Computed values

We ran r²SCAN on LaN2Zr (P4/mmm) and found that its density of states N(E) averaged over approximately EF ± 0.2 eV is 0.275 states/eV per atom, its Fermi-surface average of vF is 7.548 10⁵ m/s, its modulus of rigidity (Hill average) is 106.2 GPa, its Young's modulus E in the Hill approximation is 266.0 GPa, its C11 is 299.3 GPa and its C12 is 133.8 GPa.
When C2TaV2 (Immm) (lattice fixed to that of ZrV2C2) is calculated with r²SCAN-L, the density of states N(E) averaged over approximately EF ± 0.2 eV is 0.491 states/eV per atom.
We ran OFR2 on NiAs-type IrSn (P63/mmc) and found that its density of states N(E) averaged over approximately EF ± 0.2 eV is 0.381 states/eV per atom and its Fermi-surface average of vF is 7.968 10⁵ m/s.
We ran WC on Fe2MgMnN (P4/mmm) (biaxial ε∥ = -1%, (001) plane) and found that its density of states N(E) averaged over approximately EF ± 0.2 eV is 0.846 states/eV per atom, its electron spin polarization in an energy window around EF is -11.06 % and its max. atomic spin moment ms is 1.429 μ_B.
We ran PBEsol+SOC on Au4CdNi (P4/mmm) and found that its density of states N(E) averaged over approximately EF ± 0.2 eV is 0.424 states/eV per atom.
When Sr2Fe2CP2 (C2/m) is calculated with revTPSS, the density of states N(E) averaged over approximately EF ± 0.2 eV is 0.558 states/eV per atom.
We ran rev-vdW-DF2 on VTe2 (R3m) (at 1.5 GPa) and found that its density of states N(E) averaged over approximately EF ± 0.2 eV is 0.532 states/eV per atom, its Fermi-surface average of vF is 2.512 10⁵ m/s, its electron spin polarization in an energy window around EF is -44.01 % and its max. atomic spin moment ms is 0.794 μ_B.
We ran r²SCAN on HfNi5As (P4/mmm) (on the lattice of TiNi5As) and found that its density of states N(E) averaged over approximately EF ± 0.2 eV is 0.434 states/eV per atom.
We ran HISS on Ga2Hf3 (P4/mbm) (biaxial ε∥ = +2%, (001) plane) and found that its density of states N(E) averaged over approximately EF ± 0.2 eV is 0.680 states/eV per atom and its average in-plane stress (σxx + σyy)/2 (tensile > 0) is 0.603 GPa.
When Mn4RhTa5 (P4/mmm) is calculated with LDA, the density of states N(E) averaged over approximately EF ± 0.2 eV is 0.701 states/eV per atom.
When Ba2LuO6W (C2/m) (lattice fixed to that of Ca2LuWO6) is calculated with r²SCAN, the density of states N(E) averaged over approximately EF ± 0.2 eV is 0.244 states/eV per atom.
When Ti8Ir (I4/mmm) (at 12 GPa) is calculated with LDA, the density of states N(E) averaged over approximately EF ± 0.2 eV is 1.639 states/eV per atom.